Calculations on conduction-band electrons in BaYCuTe3 [Cmcm] with r2SCAN with spin–orbit coupling (remark: The undoped crystal's own electrons and holes change the coefficient by 10 μV/K or more up to 10¹⁸ per cm³ at 600 K and up to 10¹⁹ at 900 K, and the second set's often at heavier doping and lower temperature too. Those values hang on the gap, and on giving electrons and holes the same relaxation time. r2SCAN usually makes a gap too narrow. HSE06 gives these bands a gap of 0.90 eV) yield a Seebeck coefficient at 900 K and a carrier concentration of 1e+18 cm⁻³ of -181 μV/K, a Seebeck coefficient at 900 K and a carrier concentration of 1e+19 cm⁻³ of -350 μV/K and a Seebeck coefficient at 900 K and a carrier concentration of 1e+20 cm⁻³ of -181 μV/K.
Calculations on conduction-band electrons in LiRh2Si2 [P4/mbm] with r2SCAN with spin–orbit coupling (remark: The undoped crystal's own electrons and holes change the coefficient by 10 μV/K or more up to 10²¹ per cm³ at 300 K, up to 10²¹ at 600 K and up to 10²¹ at 900 K, and the second set's often at heavier doping and lower temperature too. Those values, of which some even have their sign reversed, hang on the overlap, and on giving electrons and holes the same relaxation time. HSE06 gives these bands no gap) yield a Seebeck coefficient at 900 K and a carrier concentration of 1e+18 cm⁻³ of 6 μV/K, a Seebeck coefficient at 900 K and a carrier concentration of 1e+19 cm⁻³ of 5 μV/K, a Seebeck coefficient at 900 K and a carrier concentration of 1e+20 cm⁻³ of 5 μV/K and a Seebeck coefficient at 900 K and a carrier concentration of 1e+21 cm⁻³ of 3 μV/K.
With HSE06 with spin–orbit coupling, we obtain for holes in Rb4H4Te2O10·10H2O [P-1] (remark: The holes are so heavy that they may hop rather than move in bands, which the calculation assumes) a Seebeck coefficient at 900 K and a carrier concentration of 1e+18 cm⁻³ of 826 μV/K, a Seebeck coefficient at 900 K and a carrier concentration of 1e+19 cm⁻³ of 628 μV/K, a Seebeck coefficient at 900 K and a carrier concentration of 1e+20 cm⁻³ of 430 μV/K and a Seebeck coefficient at 900 K and a carrier concentration of 1e+21 cm⁻³ of 231 μV/K.
Calculations on holes in Ba4HfTi3O12 [I4mm] with HSE06 with spin–orbit coupling yield a Seebeck coefficient at 900 K and a carrier concentration of 1e+18 cm⁻³ of 790 μV/K, a Seebeck coefficient at 900 K and a carrier concentration of 1e+19 cm⁻³ of 591 μV/K, a Seebeck coefficient at 900 K and a carrier concentration of 1e+20 cm⁻³ of 394 μV/K and a Seebeck coefficient at 900 K and a carrier concentration of 1e+21 cm⁻³ of 207 μV/K.
Calculations on holes in NdRuAsO [P4/nmm] with r2SCAN with spin–orbit coupling (remark: The undoped crystal's own electrons and holes change the coefficient by 10 μV/K or more up to 10²¹ per cm³ at 300 K, up to 10²¹ at 600 K and up to 10²¹ at 900 K, and the second set's often at heavier doping and lower temperature too. Those values hang on the overlap, and on giving electrons and holes the same relaxation time. r2SCAN can close a real gap. In the DFT code and without spin-orbit coupling, HSE06 gives these bands no gap) yield a Seebeck coefficient at 900 K and a carrier concentration of 1e+18 cm⁻³ of 5 μV/K, a Seebeck coefficient at 900 K and a carrier concentration of 1e+19 cm⁻³ of 5 μV/K, a Seebeck coefficient at 900 K and a carrier concentration of 1e+20 cm⁻³ of 5 μV/K and a Seebeck coefficient at 900 K and a carrier concentration of 1e+21 cm⁻³ of 4 μV/K.
With r2SCAN with spin–orbit coupling, we obtain for conduction-band electrons in Rh2TeO6 [P42/mnm] (remark: The undoped crystal's own electrons and holes change the coefficient by 10 μV/K or more up to 10²⁰ per cm³ at 300 K, up to 10²⁰ at 600 K and up to 10²¹ at 900 K, and the second set's often at heavier doping and lower temperature too. Those values hang on the gap, and on giving electrons and holes the same relaxation time. r2SCAN usually makes a gap too narrow. HSE06 gives these bands a gap of 1.51 eV) a Seebeck coefficient at 900 K and a carrier concentration of 1e+18 cm⁻³ of -142 μV/K, a Seebeck coefficient at 900 K and a carrier concentration of 1e+19 cm⁻³ of -143 μV/K, a Seebeck coefficient at 900 K and a carrier concentration of 1e+20 cm⁻³ of -146 μV/K and a Seebeck coefficient at 900 K and a carrier concentration of 1e+21 cm⁻³ of -129 μV/K.
Calculations on holes in Sr3(BO3)As [P63/mmc] with HSE06 with spin–orbit coupling yield a Seebeck coefficient at 900 K and a carrier concentration of 1e+18 cm⁻³ of 772 μV/K, a Seebeck coefficient at 900 K and a carrier concentration of 1e+19 cm⁻³ of 574 μV/K, a Seebeck coefficient at 900 K and a carrier concentration of 1e+20 cm⁻³ of 375 μV/K and a Seebeck coefficient at 900 K and a carrier concentration of 1e+21 cm⁻³ of 178 μV/K.
Calculations on holes in Sr4SbNTe [Cmcm] with HSE06 with spin–orbit coupling yield a Seebeck coefficient at 900 K and a carrier concentration of 1e+18 cm⁻³ of 611 μV/K, a Seebeck coefficient at 900 K and a carrier concentration of 1e+19 cm⁻³ of 420 μV/K, a Seebeck coefficient at 900 K and a carrier concentration of 1e+20 cm⁻³ of 235 μV/K and a Seebeck coefficient at 900 K and a carrier concentration of 1e+21 cm⁻³ of 95 μV/K.